Calculated properties

Crystal, Space group, Case, Functional, Remark, Result
monoclinic HfO2, P21/c, S on O's site next to W on Hf's site, r²SCAN, some electrons of S_O–W_Hf(-4) may be the host's own; some electrons of W_Hf(-3) may be the host's own; a level of S_O–W_Hf may be missing, "E_bind ((S_O–W_Hf)^4- formed from S_O^- + W_Hf^3-, > 0 is attractive) 1.68 eV"
monoclinic ZrO2, "P21/c, No. 14", interstitial F atom complexed with an interstitial F atom, PBE0, F_i can rearrange into a lower defect, "E_bind ((F_i–F_i)^2- formed from F_i^- + F_i^-, > 0 is attractive) -0.09 eV"
α-Al2O3, "R-3c, No. 167", Ca-on-Al substitution complexed with a Mg-on-Al substitution, PBE0, the host may rearrange around Ca_Al–Mg_Al(+1), "E_bind ((Ca_Al–Mg_Al)^+ formed from Ca_Al^+ + Mg_Al^0, > 0 is attractive) 0.91 eV"
monoclinic Ga2O3, -, F-on-O substitution complexed with an interstitial H atom, HSE06, -, "E_bind ((F_O–H_i)^2+ formed from F_O^+ + H_i^+, > 0 is attractive) -0.34 eV; E_bind ((F_O–H_i)^0 formed from F_O^+ + H_i^+ + 2 e⁻, > 0 is attractive) 0.35 eV"
bixbyite In2O3, "Ia-3, No. 206", Hf-on-In substitution complexed with an interstitial F atom, HSE06, Hf_In–F_i can rearrange into a lower defect; F_i can rearrange into a lower defect, "E_bind ((Hf_In–F_i)^+ formed from Hf_In^+ + F_i^0, > 0 is attractive) 0.48 eV; E_bind ((Hf_In–F_i)^0 formed from Hf_In^+ + F_i^-, > 0 is attractive) 0.76 eV"
α-quartz SiO2, P3221, Al on Si's site next to C on Si's site, HSE06, -, "E_bind ((Al_Si–C_Si)^+ formed from Al_Si^0 + C_Si^+, > 0 is attractive) 0.80 eV; E_bind ((Al_Si–C_Si)^0 formed from Al_Si^0 + C_Si^0, > 0 is attractive) 1.14 eV; E_bind ((Al_Si–C_Si)^- formed from Al_Si^- + C_Si^0, > 0 is attractive) 0.43 eV"
zinc-blende GaAs, "F-43m, No. 216", Cu-on-Ga substitution complexed with a Zn-on-Ga substitution, HSE06, -, "E_bind ((Cu_Ga–Zn_Ga)^0 formed from Cu_Ga^0 + Zn_Ga^- + h⁺, > 0 is attractive) 0.13 eV; E_bind ((Cu_Ga–Zn_Ga)^- formed from Cu_Ga^0 + Zn_Ga^-, > 0 is attractive) -0.02 eV; E_bind ((Cu_Ga–Zn_Ga)^2- formed from Cu_Ga^- + Zn_Ga^-, > 0 is attractive) -0.20 eV; E_bind ((Cu_Ga–Zn_Ga)^3- formed from Cu_Ga^2- + Zn_Ga^-, > 0 is attractive) -0.59 eV"
4H-SiC, P63mc, P on Si's site next to interstitial C, r²SCAN, -, "E_bind ((P_Si–C_i)^3+ formed from P_Si^+ + C_i^2+, > 0 is attractive) -1.15 eV; E_bind ((P_Si–C_i)^2+ formed from P_Si^+ + C_i^+, > 0 is attractive) -0.37 eV; E_bind ((P_Si–C_i)^+ formed from P_Si^+ + C_i^0, > 0 is attractive) 0.42 eV; E_bind ((P_Si–C_i)^0 formed from P_Si^+ + C_i^-, > 0 is attractive) 1.33 eV; E_bind ((P_Si–C_i)^- formed from P_Si^+ + C_i^2-, > 0 is attractive) 2.04 eV"